Simulation summary

Crystal  Symmetry  System  Functional  Result
trigonal Al2GaP3  P3m1  (11-20) face, film 5.8 angstroms in thickness  PBE  ionization potential 5.59 eV
rhombohedral chromium tribromide  -  free-standing 2D crystal, 2 layers thick  LDA  electron affinity 5.05 eV